[DFT-LDA] TiSiO4 (space group F-43m), neutral missing Ti atom (VTi), 24-atom cell: total spin magnetic moment of the cell = 4 μB, largest single-site spin moment (m_max) = 0.648 μB
[DFT (PBE)] Al6P4AsSb (space group Cm), neutral missing P atom (VP) (site 4 of 4), 36-atom cell (remark: doubtful): total spin magnetic moment of the cell = 0.333 μB, largest single-site spin moment (m_max) = 0.109 μB
[DFT (r2SCAN)] KNa4Cl5 (space group C2/m), neutral Na interstitial, 30-atom cell (remark: doubtful: the moment doesn't fit the electron count, so bands are partly filled on this k-mesh): total spin magnetic moment of the cell = 0.557 μB, largest single-site spin moment (m_max) = 0.018 μB
[DFT (PBE)] KTaO3 (space group Pm-3m), neutral missing Ta atom (VTa), 40-atom cell (remark: doubtful: the moment doesn't fit the electron count, so bands are partly filled on this k-mesh): total spin magnetic moment of the cell = 4.837 μB, largest single-site spin moment (m_max) = 0.493 μB
[mBJ] willemite-II Si3N4 (space group I-43d), Al substituting for Si, 16.7% Al (remark: doubtful): total spin magnetic moment of the cell = 1 μB
[SCAN] GeSi2N4 (space group P21/m), neutral Si vacancy (site 2 of 2), 28-atom cell: total spin magnetic moment of the cell = 4 μB, largest single-site spin moment (m_max) = 0.721 μB
[PBE+D3] CaFCl (space group P63/mmc), neutral missing F atom (VF), 24-atom cell (remark: doubtful: a missing or small moment may come from starting with too little spin, or none): total spin magnetic moment of the cell = 0.000 μB, largest single-site spin moment (m_max) = 0.000 μB
[PBE+D3(BJ)] Zr2S3Se (space group P3m1), As substituting for S (site 1 of 3), 8.33% As (remark: doubtful): total spin magnetic moment of the cell = 0.210 μB, largest single-site spin moment (m_max) = 0.034 μB
[DFT (PBEsol)] α-cristobalite SiO2 (space group P41212), B substituting for Si, 1 in 8: total spin magnetic moment of the cell = 1 μB, largest single-site spin moment (m_max) = 0.191 μB
[r2SCAN+D3(BJ)] CdI2-type SnSe2, substitutional In impurity at the Sn site (InSn), 1 in 9 (remark: doubtful: the moment doesn't fit the electron count, so bands are partly filled on this k-mesh): total spin magnetic moment of the cell = 0.500 μB, largest single-site spin moment (m_max) = 0.061 μB
[DFT (r2SCAN)] Sn2GeSiO8 (space group C2), Sb substituting for Sn, 1 in 4: total spin magnetic moment of the cell = 1 μB, largest single-site spin moment (m_max) = 0.230 μB
[rSCAN] GaAl3N4 (space group P-43m), substitutional Si impurity at the N site (SiN), 1 in 16: total spin magnetic moment of the cell = 1 μB, largest single-site spin moment (m_max) = 0.207 μB
[DFT-LDA] Na4SeSO8 (space group F222), neutral Na self-interstitial (Na_i), 28-atom cell: total spin magnetic moment of the cell = 1 μB, largest single-site spin moment (m_max) = 0.290 μB
[DFT (PBE)] Al2TaNbN4O2 (space group P1), neutral Al vacancy (site 1 of 2), 30-atom cell: total spin magnetic moment of the cell = 3 μB, largest single-site spin moment (m_max) = 0.605 μB
[DFT (PBEsol)] La2NiZnO6 (space group R-3), neutral missing Zn atom (VZn), 40-atom cell: total spin magnetic moment of the cell = 2.001 μB, largest single-site spin moment (m_max) = 0.126 μB
[vdW-DF] Mo2S3Te (space group P3m1), neutral missing Mo atom (VMo) (next to 3 S and 3 Te), 24-atom cell (remark: doubtful: the moment doesn't fit the electron count, so bands are partly filled on this k-mesh): total spin magnetic moment of the cell = 0.608 μB, largest single-site spin moment (m_max) = 0.091 μB
[LDA (VWN)] Sn2SSe3 (space group P-3m1), substitutional Nb impurity at the Sn site (NbSn) (next to 6 Se), 25% Nb (remark: doubtful): total spin magnetic moment of the cell = 0.087 μB, largest single-site spin moment (m_max) = 0.053 μB
[DFT (PBEsol)] AlB3P4 (space group P-43m), neutral P self-interstitial (P_i), 32-atom cell: total spin magnetic moment of the cell = 0.992 μB, largest single-site spin moment (m_max) = 0.052 μB
[DFT-LDA] InAl2As2Sb (space group Imm2), neutral missing As atom (VAs) (next to 2 Al and 2 In), 30-atom cell (remark: doubtful): total spin magnetic moment of the cell = 0.138 μB, largest single-site spin moment (m_max) = 0.028 μB
[rSCAN] zinc-blende GaSb (space group F-43m), substitutional Cd impurity at the Ga site (CdGa), 12.5% Cd (remark: doubtful): total spin magnetic moment of the cell = 0.120 μB, largest single-site spin moment (m_max) = 0.011 μB
[DFT (PBE)] InAl4N5 (space group R-3m), neutral N self-interstitial (N_i), 40-atom cell: total spin magnetic moment of the cell = 1 μB, largest single-site spin moment (m_max) = 0.259 μB
[DFT (PBE)] Ge3Si3N8 (space group R3), neutral missing Si atom (VSi), 28-atom cell: total spin magnetic moment of the cell = 4 μB, largest single-site spin moment (m_max) = 0.478 μB
[RPBE] Al4N3P (space group Pm), substitutional Si impurity at the N site (SiN) (site 1 of 3), under +1.5% of biaxial strain in the (001) plane (on the ordered crystal's own axes), 1 in 12 (remark: doubtful: the moment doesn't fit the electron count, so bands are partly filled on this k-mesh): total spin magnetic moment of the cell = 0.625 μB, largest single-site spin moment (m_max) = 0.078 μB
[DFT (PBEsol)] HfZrGe2O8 (space group I-4), substitutional Sb impurity at the Ge site (SbGe) (site 2 of 2), 1 in 4: total spin magnetic moment of the cell = 0.905 μB, largest single-site spin moment (m_max) = 0.219 μB